First-principles data

hexagonal NiSb(101̄1)/hexagonal InN(112̄0) interface by r2SCAN+rVV10 → shortest distance across the interface 1.85 angstrom, interfacial dipole shift -0.211 eV
Mn₆GeSi in P6̄m2, hexagonal by r²SCAN → bulk elastic modulus 97 GPa
Cmcm ZrSi(010) on I-43d Sc4C3(100) by r2SCAN+rVV10 → shortest distance across the interface 1.95 angstrom
P63/m Si3N4(10-10) on Pnnm RuP2(010) by r2SCAN+rVV10 → ideal work of separation (W_sep) 1.63 J/m², shortest distance across the interface 1.75 angstrom, interfacial dipole shift -1.17 eV
MgMo on amorphous HfO2 by r²SCAN (remark: a learned potential made the glass) → Φm,vac (separated metal slab) 3.46 eV, W_sep (unrelaxed) 1.85 J/m²
tetragonal SnO₂(100)/hexagonal MoTe₂(0001) interface by r2SCAN+rVV10 → ideal work of separation (W_sep) 0.378 J/m², shortest distance across the interface 3.18 angstrom, interfacial dipole shift 0.950 eV
tetragonal Ta₃B₂(100)/tetragonal MnAl(001) interface by r2SCAN+rVV10 → ideal work of separation (W_sep) 4.78 J/m², shortest distance across the interface 2.08 angstrom, contact potential difference V_CPD -0.143 eV
BaSnO₃/Ba₀.₅Sr₀.₅HfO₃ heterostructure (substrate: LaInO₃(001)) by a dielectric-dependent hybrid+SOC (remark: this method failed a lab check: barrier for electrons) → conduction band offset (Ba₀.₅Sr₀.₅HfO₃ relative to BaSnO₃) 3.03 eV
NiAl(110) on Ta2C(01−12) (anti-CdI2 structure) by r2SCAN+rVV10 → separation work 3.28 J/m², adhesion work (no more than twice the surface energy of the metal) 3.28 J/m², contact angle 50.1 °, interfacial distance 1.87 angstrom
GaGeTe on SnS2 by r2SCAN+rVV10 with HSE06 band edges (remark: unreliable, as it has next to no gap) → conduction band offset (GaGeTe relative to SnS₂) 1.17 eV
orthorhombic CaCl₂(010)/rhombohedral Al₂O₃(0001) heterojunction by r2SCAN+rVV10 with HSE06 band edges → valence band offset (CaCl₂ relative to Al₂O₃) 0.517 eV, conduction band offset (CaCl₂ relative to Al₂O₃) -0.634 eV
BiOBr on ZrS2 by r2SCAN+rVV10 → interlayer binding energy per unit area 12.1 meV/Å², interlayer distance 3.36 angstrom, dipole-induced potential step at the interface -0.0750 eV
VGe2 on Si(001) by r²SCAN → interfacial energy γ 1.09 J/m²
amorphous Nb2Zr2O9 on 4H-SiC by dielectric-dependent PBE0 (remark: a learned potential made the glass) → calculated dielectric film band gap (Eg) 5.34 eV
Pnma LaBO3(100) on Pna21 LiB3O5(210) by r2SCAN+rVV10 → ideal work of separation (W_sep) 1.33 J/m², shortest distance across the interface 1.46 angstrom, interfacial dipole shift -1.13 eV
P63mc ZnS(10-10) on F-43m AlAs(110) by r2SCAN+rVV10 → ideal work of separation (W_sep) 0.528 J/m², shortest distance across the interface 2.34 angstrom, interfacial dipole shift 0.403 eV
orthorhombic Pd₂B(010)/tetragonal HfSiO₄(110) interface by r2SCAN+rVV10 with HSE06 band edges (remark: this method failed a lab check: a barrier's change between two metals on one substrate) → n-type SBH 2.14 eV, p-type SBH 5.15 eV
Pnnm NiSb2(101) on Fm-3m TiN(100) by r2SCAN+rVV10 → ideal work of separation (W_sep) 0.963 J/m², shortest distance across the interface 2.92 angstrom, contact potential difference V_CPD 1.92 eV
R-3m MgCN2(01-12) on C2/c BiVO4(110) by r2SCAN+rVV10 with HSE06 band edges → valence band offset (MgCN₂ relative to BiVO₄) 0.857 eV, conduction band offset (MgCN₂ relative to BiVO₄) 2.74 eV
hexagonal Hf(101̄1)/orthorhombic LaInO₃(100) interface by r2SCAN+rVV10 with HSE06 band edges (remark: this method failed a lab check: a barrier's change between two metals on one substrate) → n-type SBH 0.346 eV, p-type SBH 4.00 eV
cubic MgSc₂S₄(100)/tetragonal CaGeN₂(001) heterojunction by r2SCAN+rVV10 with HSE06 band edges → valence band offset (MgSc₂S₄ relative to CaGeN₂) 0.248 eV, conduction band offset (MgSc₂S₄ relative to CaGeN₂) -1.15 eV
Pmmn RuB2(001) on Fm-3m ZrO2(111), fit 2 by r2SCAN+rVV10 → shortest distance across the interface 2.12 angstrom, interfacial dipole shift -0.552 eV
P63mc MgTe(10-10) on Pmn21 Cu2ZnSiS4(010) by r2SCAN+rVV10 → ideal work of separation (W_sep) 0.337 J/m², shortest distance across the interface 2.64 angstrom, interfacial dipole shift 0.581 eV
Fm-3m Au(110) on C2/m HgCdO2(11-1) by r2SCAN+rVV10 (remark: this method failed a lab check: work of separation) → ideal work of separation (W_sep) 1.03 J/m²
GaS on HfNBr by r2SCAN+rVV10 with HSE06 band edges (remark: this method failed a lab check: barrier for holes) → valence band offset (HfNBr relative to GaS) -0.176 eV
R-3m CdCN2(01-12) on I-4 ZnGa2S4(100), fit 2 by r2SCAN+rVV10 → ideal work of separation (W_sep) 0.214 J/m², shortest distance across the interface 2.88 angstrom, interfacial dipole shift 0.394 eV
rhombohedral MoS₂(0001)/trigonal HfS₂(0001) interface by r2SCAN+rVV10 → ideal work of separation (W_sep) 0.290 J/m², shortest distance across the interface 3.40 angstrom, interfacial dipole shift 0.00210 eV
Mo₂C/CdS(0001̄) Schottky junction by r2SCAN with HSE06 band edges (remark: this method failed a lab check: a barrier's change between two contacts on one III–V crystal; this method failed a lab check: a barrier's change between two nitrides or other such compounds on Si or Ge) → n-type SBH 0.400 eV, p-type SBH 1.76 eV
InSe(0001) [P6̄m2]/tetragonal Ba₂ZnN₂(101) heterojunction by r2SCAN+rVV10 with HSE06 band edges → valence band offset (InSe relative to Ba₂ZnN₂) -0.864 eV, conduction band offset (InSe relative to Ba₂ZnN₂) -0.946 eV
tetragonal In(101)/trigonal Te(101̄0) interface by r2SCAN+rVV10 (remark: this method failed a lab check: work of separation) → ideal work of separation (W_sep) 0.646 J/m²
Pd(111)/SrO-terminated SrTiO₃(001) by r2SCAN+rVV10 with HSE06 band edges → n-type SBH 1.74 eV
cubic MgS(100)/orthorhombic Ca₃Ti₂O₇(100) heterojunction by r2SCAN+rVV10 with HSE06 band edges → valence band offset (MgS relative to Ca₃Ti₂O₇) 1.90 eV, conduction band offset (MgS relative to Ca₃Ti₂O₇) 1.70 eV